DFT results

compound	space group	case	theory	remark	result
*CH3OH + *F → *CH3O + *HF on W(110)	-	-	harmonic transition-state theory on optB88-vdW//rev-vdW-DF2	the same calculation in rev-vdW-DF2 missed its lab check on barriers; a lower minimum lies just before the saddle	log10 of the forward rate constant in s⁻¹ at 200 °C, per site at unit coverages 8.7; log10 of the forward rate constant in s⁻¹ at 300 °C, per site at unit coverages 9.4; log10 of the forward rate constant in s⁻¹ at 400 °C, per site at unit coverages 10.0
decomposition step of surface-bound cyclic C(CCH)CHCHCHCH to cyclic C(CCH)CCHCHCH plus adsorbed H on Al/Ir-terminated IrAl(110)	-	-	harmonic transition-state theory on optB88-vdW//rev-vdW-DF2	the same calculation in rev-vdW-DF2 missed its lab check on barriers	log10(kf/s⁻¹) at 200 °C 7.7; log10(kf/s⁻¹) at 300 °C 8.7; log10(kf/s⁻¹) at 400 °C 9.4; common logarithm of the rate constant of the back reaction in s⁻¹ per site, at 300 °C and unit coverages 6.6
amorphous In-Ga-Zn oxide (In:Ga:Zn = 2:2:1)	-	H atom (of a hydroxyl; nearest O at 0.971 and 2.05 Å; its O has Ga at 1.91 Å (which has 5 O), Zn at 2.08 Å (5 O)) at interstitial H (charge +1; as a hydroxyl; nearest metals Ga at 2.4 Å, Zn at 2.5 Å, Ga at 2.5 Å, Ga at 2.8 Å and In at 2.9 Å)	LAK on r²SCAN geometries	such values missed their lab check, which had only other elements; a learned potential made the glass; includes a lasting rearrangement of the glass	²H C_Q 0.268 MHz; asymmetry parameter η of the electric field gradient tensor 0.03
theta-aluminum oxide	-	vacancy-assisted diffusion of substitutional Si on Al sites, path: the lowest for long-range travel along one line, charge -2	GGA-PBEsol	a rival form or path lies close; not checked against measurements	activation volume for migration (positive when the barrier increases with pressure) -1.0 Å3; strain derivative of the migration barrier for biaxial strain in the (001) plane (tensile positive) -61 meV/%; slope of the hopping barrier versus tensile strain for uniaxial loading along [100] 116 meV/%
reaction CCHCHCHC* → CHCHCHC* + C* on Si-terminated ZrSi2(021) (axes c < a < b)	-	-	r²SCAN+rVV10//rev-vdW-DF2	not checked against measurements	reaction energy at infinite separation of the adsorbed species -0.61 eV
diamond cubic silicon	-	point defect Zn_Si, charge 0, spin 1, about C3v symmetry, nucleus: Si with 4 Si at 2.35 to 2.37 Å, 3.84 Å from the atom with the most spin, mean of 6 alike	HSE	the ground state is unsure; sensitive to the k-mesh	spin density integrated over the atom's Voronoi cell 0.037 electrons; local s-channel spin population (PAW-sphere projection) 0.001 electrons; net p-electron spin within the atom's projector augmented-wave sphere 0.013 electrons; integrated d spin density inside the atomic PAW sphere 0.003 electrons
O-vacancy defect in an a-In-Ga-O film composition of In:Ga = 1:5 (atomic)	-	180-atom supercell, sample 5	HSE06 (relaxed in HSE06) + transition-state theory with r²SCAN prefactors	a learned potential made the glass; not checked against measurements	activation energy of diffusion for the defect in the +2 charge state, 100–400 °C 1.48 eV; Arrhenius pre-exponential of the diffusivity as log10(D0 in cm²/s), q = +2, T = 100–400 °C -1.3
hexagonal La2O3	P-3m1	interstitial H, charge +1, Cs symmetry, local vibrational mode: the 2nd highest of 3, a bend or wag of H across its bond to O	HSE06 at r²SCAN's lattice	the structure may be metastable in r2SCAN	ν_harm 1140 cm^-1
a free-standing (101) film of 5 cation layers cut from tetragonal (P42/nmc) Hf0.5Zr0.5O2	-	indexed on a 3.6 × 3.6 × 5.2 Å cell, Hf and Zr in alternate planes, in-plane lattice relaxed, with areas as cut, bare	r²SCAN+rVV10	not checked against measurements	layer-resolved ECoN, cation layer 1 from the higher-E_vac surface 6.6; layer-resolved ECoN, cation layer 2 from the higher-E_vac surface 7.1; layer-resolved ECoN, cation layer 3 from the higher-E_vac surface 6.9; layer-resolved ECoN, cation layer 4 from the higher-E_vac surface 7.2; layer-resolved ECoN, cation layer 5 from the higher-E_vac surface 6.6
amorphous 2:1:1 indium-gallium-zinc oxide	-	O atom (bonded to 3 In; 1.53 Å from the defect) at interstitial H (charge +1; as a hydroxyl; nearest metals Zn at 2.4 Å, Ga at 2.5 Å, In at 2.6 Å, In at 2.7 Å and In at 2.7 Å)	r²SCAN	such values missed their lab check; a learned potential made the glass	NQCC C_Q for ¹⁷O 3.52 MHz; asymmetry parameter η of the electric field gradient tensor 0.59
substrate-free MoS2 monolayer with sulfur vacancies on 1/16 of its top-face S sites and adsorbed H2S	-	0.72 intact molecules per nm²	r²SCAN+rVV10	-	substrate deformation energy E_def,sub 0.30 eV; energy cost of distorting the adsorbate from its free geometry to its adsorbed geometry 0.06 eV; interaction energy between the distorted adsorbate and distorted surface -0.62 eV; nonlocal correlation contribution to the adsorption energy (dispersion) -0.29 eV; ZPE change on adsorption 0.10 eV; harmonic wavenumber of the highest-frequency adsorbate mode 2220 cm^-1
V_O in a-In-Ga-Zn-O (In:Ga:Zn = 5:1:3)	-	168-atom supercell, sample 6	HSE06 (relaxed in HSE06) + transition-state theory with r²SCAN prefactors	a learned potential made the glass; not checked against measurements	log10 of the defect diffusion coefficient in cm²/s for charge state +2 at 100 °C -17.3; log10 of the defect diffusion coefficient in cm²/s for charge state +2 at 200 °C -13.6; log10 of the defect diffusion coefficient in cm²/s for charge state +2 at 300 °C -11.2; log10 of the defect diffusion coefficient in cm²/s for charge state +2 at 400 °C -9.6